With phonons at Γ and the response to a field (r²SCAN), we obtain for Ag2CdGeTe4 in Pc, no. 7 (temperature: 600, bands: hse06, carriers: holes, doping: 19) a static dielectric constant ε_s (AMSET input) of 12.5 and an effective polar-mode energy E_po of 17 meV. Calculations on Lu6WO12 in R-3, no. 148 (temperature: 900, bands: hse06, carriers: electrons, doping: 19) with phonons at Γ and the response to a field (r²SCAN) yield a static dielectric constant ε_s (AMSET input) of 23.7 and an effective polar-mode energy E_po of 64 meV. With phonons at Γ and the response to a field (r²SCAN), we obtain for ScNbNi2Pb2 in R3m, no. 160 a static dielectric constant ε_s (AMSET input) of 28.9 and an effective polar-mode energy E_po of 31 meV. Calculations on Ag2ZnSiSe3S in Cm, no. 8 with phonons at Γ and the response to a field (r²SCAN) yield a static dielectric constant ε_s (AMSET input) of 9.7 and an effective polar-mode energy E_po of 26 meV. Calculations on PbSnS2 in Pmc21, no. 26 with phonons at Γ and the response to a field (r²SCAN+rVV10) yield a static dielectric constant ε_s (AMSET input) of 33.9 and an effective polar-mode energy E_po of 27 meV. Calculations on greenockite (CdS) (temperature: 600, bands: hse06, carriers: electrons, doping: 19) with phonons at Γ and the response to a field (r²SCAN+rVV10) yield a static dielectric constant ε_s (AMSET input) of 8.7 and an effective polar-mode energy E_po of 37 meV. Calculations on Bi3ScS6 in R-3, no. 148 with phonons at Γ and the response to a field (r²SCAN) yield a static dielectric constant ε_s (AMSET input) of 32.9 and an effective polar-mode energy E_po of 30 meV. Calculations on Cu2Mg3(AsO4)4 in P1, no. 1 with phonons at Γ and the response to a field (r²SCAN+U) yield a static dielectric constant ε_s (AMSET input) of 8.1 and an effective polar-mode energy E_po of 53 meV. With phonons at Γ and the response to a field (r²SCAN+rVV10), we obtain for Mg4ZnSe5 in R3m a static dielectric constant ε_s (AMSET input) of 7.2 and an effective polar-mode energy E_po of 38 meV. Calculations on 2H-CuScO2 in P63/mmc (temperature: 300, bands: hse06, carriers: holes, doping: 19) with phonons at Γ and the response to a field (r²SCAN) yield a static dielectric constant ε_s (AMSET input) of 12.5 and an effective polar-mode energy E_po of 67 meV. Calculations on CuTaO3 in C2/m, no. 12 (temperature: 300, bands: hse06, carriers: electrons, doping: 19) with phonons at Γ and the response to a field (r²SCAN+U) yield a static dielectric constant ε_s (AMSET input) of 12.4 and an effective polar-mode energy E_po of 66 meV. Calculations on CdZn2O3 in Cc, no. 9 with phonons at Γ and the response to a field (r²SCAN) yield a static dielectric constant ε_s (AMSET input) of 10.8 and an effective polar-mode energy E_po of 62 meV. Calculations on ordered Hg0.5Cd0.5Te in P-4m2, no. 115 with phonons at Γ and the response to a field (r²SCAN+rVV10) yield a static dielectric constant ε_s (AMSET input) of 16.8 and an effective polar-mode energy E_po of 11 meV. Calculations on ordered Mg0.5Hg0.5Te in I-42d, no. 122 (temperature: 600, bands: hse06, carriers: electrons, doping: 19) with phonons at Γ and the response to a field (r²SCAN+rVV10) yield a static dielectric constant ε_s (AMSET input) of 12.8 and an effective polar-mode energy E_po of 13 meV. Calculations on NaInS2 in R-3m with phonons at Γ and the response to a field (r²SCAN+rVV10) yield a static dielectric constant ε_s (AMSET input) of 13.2 and an effective polar-mode energy E_po of 38 meV. Calculations on TiGeO3 in R-3, no. 148 with phonons at Γ and the response to a field (r²SCAN+U+rVV10) yield a static dielectric constant ε_s (AMSET input) of 25.2 and an effective polar-mode energy E_po of 78 meV. With phonons at Γ and the response to a field (r²SCAN+D4), we obtain for As2Te2S in R-3m, no. 166 a static dielectric constant ε_s (AMSET input) of 224.5 and an effective polar-mode energy E_po of 26 meV. Calculations on CaAg2Te2 in P-3m1, no. 164 with phonons at Γ and the response to a field (r²SCAN) yield a static dielectric constant ε_s (AMSET input) of 14.3 and an effective polar-mode energy E_po of 19 meV. Calculations on ordered Cs0.5Na0.5GaH4 in R-3, no. 148 with phonons at Γ and the response to a field (r²SCAN) yield a static dielectric constant ε_s (AMSET input) of 5.8 and an effective polar-mode energy E_po of 27 meV. Calculations on Mg4GeSi in R-3m (temperature: 300, bands: hse06, carriers: holes, doping: 19) with phonons at Γ and the response to a field (r²SCAN+rVV10) yield a static dielectric constant ε_s (AMSET input) of 19.4 and an effective polar-mode energy E_po of 38 meV. Calculations on CdBe2Se3 in Fdd2, no. 43 with phonons at Γ and the response to a field (r²SCAN+rVV10) yield a static dielectric constant ε_s (AMSET input) of 8.9 and an effective polar-mode energy E_po of 37 meV. With phonons at Γ and the response to a field (r²SCAN), we obtain for MgSnP2 in I-42d, no. 122 (temperature: 900, bands: hse06, carriers: electrons, doping: 19) a static dielectric constant ε_s (AMSET input) of 10.7 and an effective polar-mode energy E_po of 44 meV. Calculations on Tl3TaSe4 in I-43m, no. 217 with phonons at Γ and the response to a field (r²SCAN+rVV10) yield a static dielectric constant ε_s (AMSET input) of 17.6 and an effective polar-mode energy E_po of 13 meV. With phonons at Γ and the response to a field (r²SCAN), we obtain for BaCuScS3 in Cmcm, no. 63 a static dielectric constant ε_s (AMSET input) of 17.5 and an effective polar-mode energy E_po of 34 meV.